Calculated properties

formula; symmetry; lab value; method; calculated band gap [eV]
wurtzite ZnO; P63mc; band gap 3.3 eV (adamantine, 300 K); HSE06@PBE; 2.46